DFT results

When the surface reaction CH3CHCH(ads) → CH3CCH(ads) + H(ads) on C49-TiSi2(021) with Si termination (lattice parameters a < c < b) is calculated with harmonic transition-state theory on r²SCAN+rVV10//rev-vdW-DF2 (remark: the same calculation in rev-vdW-DF2 missed its lab check on barriers), the log10 of the forward rate constant in s⁻¹ (200 °C) is 3.3, the log10 of the forward rate constant in s⁻¹ (300 °C) is 4.9, the log10 of the forward rate constant in s⁻¹ (400 °C) is 6.1 and the log10 of the backward rate constant in s⁻¹ (300 °C, per site at unit coverages) is 6.0.
When an O atom (neighbours Zn at 1.96 Å (which has 4 O), Zn at 1.97 Å (4 O), Zn at 2.02 Å (5 O), Zn at 2.07 Å (5 O); 2.79 Å from the defect) at interstitial H (charge 0; as H on metal; nearest metals Zn at 1.7 Å, Zn at 1.8 Å, Zn at 2.5 Å, Zn at 2.8 Å and Zn at 2.8 Å) in amorphous In-Zn oxide (In:Zn = 1:3) is calculated with LAK on r²SCAN geometries (remark: a learned potential made the glass; the structure isn't a minimum in HSE06; this form is never the stable one in HSE06), the isotropic ¹⁷O hyperfine coupling is -17.9 MHz, the principal ¹⁷O hyperfine value (smallest in size) is -6.0 MHz, the principal ¹⁷O hyperfine value (middle in size) is -6.0 MHz and the principal ¹⁷O hyperfine value (largest in size) is -41.8 MHz.
When the O primary knock-on atom (PKA) in HfO2 (hafnium dioxide) (monoclinic baddeleyite structure, axes a < b < c, β = 99°, bonded to 4 Hf, 192-atom cell at 0 K, kicked along [0.99 -1 -0.94], 71° from pointing at a bonded neighbour, on a line that passes 0.1 Å from the O atom 3.6 Å ahead, one trajectory after a recoil of 14.3 eV) is calculated with HSE06 on r²SCAN geometries (remark: not checked against measurements; may be off, as a trajectory didn't conserve energy well), the potential energy over the perfect crystal's (at the trajectory's highest frame) is 12.23 eV.
When an O atom (bonded to 2 In, 1 Ga and 1 Zn at 1.90 to 2.26 Å) in a-InGaZnO4 (low density, 5.24 g/cc) (defect-free, melt-quenched sample 5) is calculated with HSE06 on r²SCAN geometries (remark: such values missed their lab check; a learned potential made the glass), the quadrupole coupling C_Q of ¹⁷O is -2.27 MHz.
We ran HSE06 on r²SCAN geometries on an O vacancy (charge +1; the missing O was bonded to 2 Ga and 1 Zn; nearest metals Ga at 1.9 Å, Ga at 2.0 Å, Zn at 2.5 Å, Ga at 3.0 Å and Ga at 3.2 Å) in amorphous Ga-Zn oxide (Ga:Zn = 5:1) (remark: not checked against measurements; a learned potential made the glass; this form is never the stable one in HSE06) and found that its standard deviation of the whole ESR pattern from In, Ga and H hyperfine splittings is 82.2 mT, its standard deviation of the whole ESR pattern from In, Ga and H hyperfine splittings (without the nucleus that adds most) is 15.6 mT and its participation ratio of the spin (as a share of a cell of about 170 atoms) is 0.035.
When a Zn atom (neighbours O at 1.95, 1.98 and 2.08 Å; nearest metal Zn at 2.77 Å; 1.77 Å from the defect) with the most spin in its sphere at an O vacancy (charge +1; the missing O was bonded to 1 In, 1 Ga and 2 Zn; nearest metals Zn at 1.8 Å, Zn at 1.8 Å, In at 2.6 Å, Ga at 2.9 Å and Zn at 3.5 Å) in amorphous In-Ga-Zn oxide (In:Ga:Zn = 5:1:6) is calculated with LAK on r²SCAN geometries (remark: not checked against measurements; a learned potential made the glass; it may ionize in a larger cell; the isotropic part lacks core polarization; this form is never the stable one in HSE06), the isotropic ⁶⁷Zn hyperfine coupling is 259 MHz, the principal ⁶⁷Zn hyperfine value (smallest in size) is 248 MHz, the principal ⁶⁷Zn hyperfine value (middle in size) is 251 MHz and the principal ⁶⁷Zn hyperfine value (largest in size) is 278 MHz.
When an isolated slab with 6 metal-atom layers built from bulk P21/c Hf0.5Zr0.5O2 in the (001) orientation (Hf and Zr occupying alternate planes, +1.5% equibiaxial strain, adsorbate-free) is calculated with LDA on r²SCAN+rVV10 geometries (remark: not checked against measurements), the surface energy (mean of both faces, relative to the equally strained crystal) is 1.9 J/m², the energy relative to the bulk monoclinic (P21/c) phase without strain is 588.6 meV per cation, the energy of the equally strained crystal that it was cut from relative to the bulk monoclinic (P21/c) phase without strain is 41.2 meV per cation and the magnitude of the difference between its faces' vacuum levels is 0.07 eV.
We ran r²SCAN+rVV10 on H2S adsorbed on TiN(111), with a full layer of F in the places of the next N (coverage 1.08 per nm², intact) (remark: an idealized termination) and found that its net Bader charge on the adsorbate is 0.01 e and its work function change on adsorption is -0.07 eV.